Calculated properties

ZnO, Cu–Mg complex (Cu_Zn–Mg_Zn), charge 0, spin 1/2, about C1 symmetry, nucleus: Cu with 4 O at 1.89 to 2.04 Å, part of the defect and with the most spin by DFT-HSE06 (remark: transition-metal guests' couplings missed their lab check; much of the isotropic part may be the PAW potential's error; the orbital term is left out, and may be large) => copper-63 hyperfine interaction along the principal axis of weakest coupling -317 MHz, ⁶³Cu hyperfine A-tensor eigenvalue with the second-largest absolute value 350 MHz, principal value of A(⁶³Cu) with the largest magnitude -692 MHz, core-polarization contribution to the isotropic hyperfine coupling constant of ⁶³Cu -247 MHz